As measured, the interface of GaN with Al2O3 has a conduction band offset of 2.2 eV (in size, film, ALD Al2O3, IPE and C-V). r²SCAN with hybrid band edges gives amorphous Al2O3 on GaN (remark: a learned potential made the glass; this method failed a lab check: barrier for electrons) an electron barrier of 2.528 eV.
r²SCAN+rVV10 with HSE06 band edges gives orthorhombic TiSi(001) deposited on monoclinic HfO2(10-1) (remark: this method failed a lab check: a barrier's change between two metals on one substrate) an electron barrier of 1.45 eV and a hole barrier of 4.21 eV.
r²SCAN+rVV10 with HSE06 band edges predicts that Sb(0001)/ZrO2(101) (tetragonal zirconia type) has an electron barrier of 1.98 eV.
r²SCAN with HSE06 band edges predicts that a Ti3Rh5 contact on SiGe(110) (remark: this method failed its lab check) has an electron barrier of 0.70 eV and a hole barrier of 0.34 eV.